DFT results

[r2SCAN] Mg at the Σ5 symmetric tilt grain boundary on the (310) plane with [001] tilt axis in fcc Al, solute on the Al site 3.0 Å away from the interface plane, boundary area of 1.01 nm² per solute atom (remark: this method missed its lab check): segregation energy relative to a substitutional site in bulk Al (negative = favorable segregation) = -0.01 eV